Calculated properties

We ran HSE06 on r²SCAN geometries on an O atom (bonded to 3 In; to 4 In without the defect; 2.73 Å from the defect) at an O vacancy holding one H (charge -1; as H on metal; the missing O was bonded to 4 In; nearest metals In at 1.7 Å, In at 2.3 Å, In at 2.4 Å, In at 2.7 Å and In at 3.2 Å) in amorphous indium-gallium oxide (3:1 In:Ga) (remark: such values missed their lab check; a learned potential made the glass; it may ionize in a larger cell; metals trap two of the electrons, and in HSE06 such forms are almost never as stable as charge +1; the sign means little, as η is near 1) and found that its ¹⁷O quadrupole coupling C_Q (eQV_zz/h) is -3.11 MHz.
When a Zn atom (neighbours O at 1.95, 1.96 and 1.98 Å; nearest metal Zn at 2.72 Å; 1.78 Å from the defect) with the most spin in its sphere at an O vacancy (charge +1; the missing O was bonded to 4 Zn; nearest metals Zn at 1.8 Å, Zn at 2.1 Å, Zn at 3.1 Å, Zn at 3.2 Å and In at 3.4 Å) in amorphous In-Ga-Zn oxide (In:Ga:Zn = 1:1:4) is calculated with r2SCAN meta-GGA (remark: not checked against measurements; a learned potential made the glass; it may ionize in a larger cell; the isotropic part lacks core polarization; this form is never the stable one in HSE06), the ⁶⁷Zn isotropic hyperfine parameter A_iso is 276 MHz, the principal value of A(⁶⁷Zn) with the smallest magnitude is 265 MHz, the intermediate-magnitude principal component of the zinc-67 hyperfine interaction is 269 MHz and the principal ⁶⁷Zn hyperfine coupling constant of largest magnitude is 293 MHz.
When a Zr-for-La substitution neighboring an O vacancy in hexagonal La2O3 (No. 164) (0 charge state, spin-1/2, at the O site with 4 La neighbors at an average distance of 2.39 Å, near-Cs symmetry) is calculated with DD-PBE0 on HSE06 geometries (remark: this charge is never the stable one), the total net spin on lanthanum atoms is 0.50 electrons, the total net spin on oxygen atoms is 0.38 electrons and the total net spin on zirconium atoms is 0.12 electrons.
When the gas-phase ion-pair formation e⁻ + ScH(tBu)2 → Sc(tBu)2⁺ (rearranged) + H⁻ + e⁻ is calculated with B2GP-PLYP-D3(BJ)//ωB97X-D3(BJ) (remark: not checked against measurements), the thermodynamic threshold energy at 0 K is 7.49 eV.
We ran RPBE ΔSCF on r²SCAN+rVV10 geometries on a C atom (in CH3; bonded to 3 H, and to Pt of the surface; one of 2 alike) of reacted GaMe3 (split into CH3Ga (on Pt) and 2 × CH3 (on Pt)) on bare Pt(111) surface (surface coverage 0.94 nm⁻²) (remark: its lab check passed, but had no case like this; other products may be lower) and found that its binding energy of the C 1s photoemission line (zero at the Fermi level, calibrated using one measured line) is 283.06 eV.
When a Si dangling bond (backed by three Si, a centre of the Pb family) with added Br near the interface of Si(001)/Si4O5N2 system (0.9 Å from interface 1 on the Si side) is calculated with HISS (remark: one site in one model; shallow levels aren't counted; a lower structure may be missing), the defect charge stable across the Si bandgap is 0.00 e.
We ran rev-vdW-DF2 on Ru(Me-amd)2(CO)2 adsorbed on Ru(10-15) precovered with 5.9 Al per nm² (1.69 nm² cell, Me-amd: N,N'-dimethylacetamidinate) and found that its closest Ru(ads)–Al(surf) contact is 2.69 angstrom, its shortest Ru-Ru bond length at the adsorbate/surface interface is 2.83 angstrom, its closest N(ads)–Al(surf) contact is 1.95 angstrom, its closest N(ads)–Ru(surf) contact is 2.31 angstrom, its closest C(ads)–Ru(surf) contact is 2.00 angstrom and its closest O(ads)–Al(surf) contact is 1.97 angstrom.
We ran HSE06 on r²SCAN geometries on an O atom (neighbours Ga at 1.86 Å (which has 4 O), Ga at 1.97 Å (4 O), Ga at 2.07 Å (5 O); 1.7 Å from the defect) at an O vacancy holding one H (charge 0; as H on metal; the missing O was bonded to 4 Ga; nearest metals Ga at 1.7 Å, Ga at 2.0 Å, Ga at 2.1 Å, Ga at 2.1 Å and Ga at 3.3 Å) in amorphous indium-gallium oxide (1:2 In:Ga) (remark: a learned potential made the glass; this form is never the stable one in HSE06) and found that its integrated s spin density within the atom's PAW sphere is 0.009 electrons and its on-site p spin magnetisation within the PAW radius is 0.081 electrons.